PBEsol predicts that the (151) surface plane of Ca5RhSm2 (No. 63) has a γ_surf of 0.63 J m-2.
r2SCAN gives the (021) surface of Tl4SiS4 (Cc) a γ_surf of 0.15 J m-2.
r2SCAN+rVV10 gives the (110) surface plane of cubic antiperovskite Ca3GeO a γ_surf of 0.97 J m-2.
r2SCAN gives the (001) surface plane of Li3N3Sr (No. 1) a γ_surf of 0.64 J m-2.
r2SCAN+rVV10 predicts that the (201) surface plane of GeHg2Se4 (No. 111) has a γ_surf of 0.41 J m-2.
r2SCAN predicts that the (101) surface plane of BeP2Si (No. 115) (remark: may be polar) has a γ_surf of 1.53 J m-2.
r2SCAN gives the (110) surface plane of IrO6V2 (No. 136) a γ_surf of 0.85 J m-2.
r2SCAN+rVV10 predicts that the (100) surface of CsTl3Sn4TeS5 (P21) has a γ_surf of 0.19 J m-2.
r2SCAN gives the (001) surface plane of BiO4TeY4 (No. 123) a γ_surf of 0.70 J m-2.
r2SCAN predicts that the (10-10) surface plane of CrB2 (chromium diboride) (No. 194) has a γ_surf of 3.21 J m-2.
PBEsol predicts that the (0001) surface plane of AsPr2S2Se3Zn4 (No. 160) has a γ_surf of 0.60 J m-2.
r2SCAN predicts that the (100) surface plane of AuMg2 (No. 129) has a γ_surf of 0.77 J m-2.
r2SCAN gives the (104) surface plane of Be3Te4Zn (No. 24) a γ_surf of 0.39 J m-2.
r2SCAN gives the (101) surface plane of BaGa2La2O8Pb (No. 4) a γ_surf of 0.91 J m-2.
r2SCAN+rVV10 predicts that the (110) surface plane of AgGaP4Si2 (No. 82) (remark: may be polar) has a γ_surf of 1.03 J m-2.
PBEsol gives the (101) surface plane of Rh2Te (No. 62) a γ_surf of 1.01 J m-2.